Ti6O in P-31c, O-site C, substitution level 1/6; HSE03; density of states within about 0.4 eV of the Fermi level: 0.502 states/eV per atom
CuPt2 (001) surface in I4/mmm, 11.2-Å-thick slab; r2SCAN+SOC; density of states within about 0.2 eV of the Fermi level: 1.278 states/eV per atom
AlRu3Nb2 in P4/mmm, neutral Nb-on-Ru antisite (8-fold site), periodic cell with 24 atoms; rVV10; density of states within about 0.4 eV of the Fermi level: 0.556 states/eV per atom
Na3Ba2SrAsSb2 in Amm2; r2SCAN; volume: 32.8 Å³ per atom
GaAl3Mg2Ge2N8 in Cm; HSE06; onset of strong absorption (10 per μm): 4.904 eV; reflectance at 589 nm: 13.76 %; refractive index at 589 nm: 2.179; extinction coefficient at 589 nm: 0.002; refractive index at 193 nm: 2.605; extinction coefficient at 193 nm: 0.407
GaCuBe2Te4 in I-42m, Cu-site Pd, substitution level 1/4; LDA (remark: doubtful); net spin moment of the cell: 0.001 μB; largest spin moment on one atom: 0.000 μB
Pt6YB2 in P-31m, B-site Cl, substitution level 1/6; HSE06; density of states within about 0.4 eV of the Fermi level: 0.257 states/eV per atom
Zr3Pt2AuAl3 in P-62m; rVV10; density of states within about 0.2 eV of the Fermi level: 0.527 states/eV per atom
NbTi2HfN4 in P4mm, neutral Ti-on-Nb antisite, 32-site supercell, all Δμ = 0 relative to the elemental phases; r2SCAN; formation energy: -1.64 eV
Mo2SSeTe2 in Cm, free-standing 2D crystal, 4 layers thick; HSE06+D3; theoretical smallest direct gap: 1.275 eV
Pt2MgCa2 (100) surface in Immm, 6.4-Å-thick slab; r2SCAN+rVV10+SOC; density of states within about 0.2 eV of the Fermi level: 0.412 states/eV per atom
Pb5SnS5Se in Pm; r2SCAN; theoretical widest gap near the Fermi level: 0.288 eV; theoretical gap between filled and empty levels: 0.288 eV
Fe2CuS3 in Pnma, neutral Cu vacancy, 24-site supercell, all Δμ = 0 relative to the elemental phases; PET-OMat-S (machine-learned potential); formation energy: 0.52 eV
AlCu2Ba (010) surface in Pmmn, 13.9-Å-thick slab; HSE06 (remark: doubtful: it includes the strain energy of another functional's geometry); surface energy: 0.82 J/m²
Al3Ga2InSb6 in Cm, neutral H interstitial, 36-site supercell, all Δμ = 0 relative to the elemental phases; r2SCAN (remark: doubtful); formation energy: 1.48 eV
Pd2Sc3 in P4/mmm; PBEsol; density of states within about 0.2 eV of the Fermi level: 1.038 states/eV per atom; shear modulus (Hill average): 40.24 GPa; Young's modulus (Hill average): 105.7 GPa; elastic constant C11: 157.1 GPa; elastic constant C12: 71.83 GPa; elastic constant C13: 71.84 GPa
ZnNi2Co (11-20) surface in R-3m, 5.0-Å-thick slab; r2SCAN; net magnetic moment: 0.82 μB per atom
Pt2Ta2SiGe in Pm; r2SCAN; theoretical band gap: 0.00 eV
PdTl2ClBr3 (010) surface in Amm2, 15.2-Å-thick slab; optB88-vdW; electron affinity: 4.19 eV
FeYGe2 in R-3m, neutral Y vacancy, periodic cell with 32 atoms; r2SCAN (remark: not the ground state); mean outward shift of the defect site's first shell of neighbours: -0.070 Å; largest shift of a host atom: 0.160 Å
Zn4Mn3Sc2 in Fmmm; LDA; density of states within about 0.4 eV of the Fermi level: 0.747 states/eV per atom
BiAuSr in F-43m; PBEsol; bulk modulus: 52 GPa
CoSrAsO6 (11-20) surface in P312, 4.9-Å-thick slab; PBEsol; largest spin moment on one atom: 1.092 μB
IrSiTe (010) surface in P21/c, 12.5-Å-thick slab; LDA; electron affinity: 4.98 eV